Computed values

We ran DFT (PBEsol) on a neutral Co vacancy in CoNiSi4 (P4/mmm) (under -2% of biaxial strain in the (001) plane, 24-atom cell) and found that its average outward relaxation of the first-neighbor shell around the defect is -0.051 Å and its maximum displacement of a host atom from its unrelaxed position is 0.051 Å. We ran DFT (PBEsol) on the V_F^× defect in rutile CoF2 (under -1.6% of biaxial strain in the (001) plane, 24-atom cell) and found that its average outward relaxation of the first-neighbor shell around the defect is -0.059 Å and its maximum displacement of a host atom from its unrelaxed position is 0.090 Å. When the V_W^× defect in MoWNb (No. 156) (27-atom cell) is calculated with DFT (PBEsol), the average outward relaxation of the first-neighbor shell around the defect is -0.036 Å and the maximum displacement of a host atom from its unrelaxed position is 0.152 Å. When the Hf_Al^× defect (site 1 of 2) in C14 Al2Hf (36-atom cell) is calculated with DFT (r2SCAN), the average outward relaxation of the first-neighbor shell around the defect is 0.041 Å and the maximum displacement of a host atom from its unrelaxed position is 0.069 Å. We ran rev-vdW-DF2 on the V_Se^× defect (next to 3 Hf) in HfWS2Se2 (No. 156) (24-atom cell) and found that its average outward relaxation of the first-neighbor shell around the defect is 0.214 Å and its maximum displacement of a host atom from its unrelaxed position is 0.493 Å. When the V_N^× defect (next to 4 Hf and 2 Ti) in Ti2HfN3 (No. 139) (30-atom cell) is calculated with DFT (PBEsol), the average outward relaxation of the first-neighbor shell around the defect is 0.030 Å and the maximum displacement of a host atom from its unrelaxed position is 0.050 Å. We ran DFT (PBEsol) on a neutral Ti vacancy (6-fold site) in Pb3ZrTi2O9 (Cm) (30-atom cell) and found that its average outward relaxation of the first-neighbor shell around the defect is 0.220 Å and its maximum displacement of a host atom from its unrelaxed position is 1.168 Å. When the V_W^× defect (site 2 of 3) in MoW3O12 (No. 99) (32-atom cell) is calculated with DFT (PBEsol), the average outward relaxation of the first-neighbor shell around the defect is 0.089 Å and the maximum displacement of a host atom from its unrelaxed position is 0.295 Å. When the Co_Al^× defect (14-fold site) in Al4NiCoRu2 (No. 166) (32-atom cell) is calculated with DFT (PBEsol), the average outward relaxation of the first-neighbor shell around the defect is -0.014 Å and the maximum displacement of a host atom from its unrelaxed position is 0.029 Å. We ran DFT (PBEsol) on the V_Hf^× defect in Zr3HfN4 (No. 12) (32-atom cell) and found that its average outward relaxation of the first-neighbor shell around the defect is 0.113 Å and its maximum displacement of a host atom from its unrelaxed position is 0.138 Å. When a neutral O vacancy (1-fold site) in tetragonal PbTiO3 (P4mm) (30-atom cell) is calculated with DFT (PBE), the average outward relaxation of the first-neighbor shell around the defect is 0.095 Å and the maximum displacement of a host atom from its unrelaxed position is 0.095 Å. We ran rVV10 on the V_Se^× defect (site 1 of 2) in rhombohedral MoSe2 (36-atom cell) and found that its average outward relaxation of the first-neighbor shell around the defect is -0.031 Å and its maximum displacement of a host atom from its unrelaxed position is 0.105 Å. When the V_Li^× defect (site 3 of 3) in MgLi7 (No. 187) (48-atom cell) is calculated with DFT (PBEsol), the average outward relaxation of the first-neighbor shell around the defect is -0.034 Å and the maximum displacement of a host atom from its unrelaxed position is 0.092 Å. When a neutral Mn vacancy (10-fold site) in Mg2Mn2N (P4/mmm) (30-atom cell) is calculated with DFT (PBE) (remark: not the ground state), the average outward relaxation of the first-neighbor shell around the defect is 0.038 Å and the maximum displacement of a host atom from its unrelaxed position is 0.083 Å. When a neutral Hf-on-Zr antisite in Ba2HfZrO6 (P4/mmm) (40-atom cell) is calculated with DFT (PBEsol), the average outward relaxation of the first-neighbor shell around the defect is -0.013 Å and the maximum displacement of a host atom from its unrelaxed position is 0.016 Å. We ran DFT (PBE) on a neutral N vacancy (site 3 of 4) in Ge3N4 (P31c) (28-atom cell) and found that its average outward relaxation of the first-neighbor shell around the defect is -0.083 Å and its maximum displacement of a host atom from its unrelaxed position is 0.088 Å.